The reaction Ru(tmm)(CO)3 → Ru(tmm)(CO)2* + CO (Ru(tmm)(CO)3 = tricarbonyl(trimethylenemethane)ruthenium) at a full inhibitor layer of trimethoxy(propyl)silane (bound by Si(nPr)(OMe)3 + H* → SiC5H13O2* + CH4O; 2.5 per nm²) on amorphous HfO$_{2}$ with 6.7×10¹⁴ OH/cm² (1.19 nm² surface unit cell) was studied in HSE06-D3(BJ)//r2SCAN+rVV10 (remark: not checked against measurements; from a constrained structure, not a true saddle; one patch of a glass that a learned potential made), where its transition-state energy (relative to the separated reactants) equals 4.81 eV, its activation barrier (from the adsorbed state) equals 5.32 eV and its shift of the transition-state energy by the inhibitor (inhibited less uninhibited surface, each at its best site) equals 4.10 eV.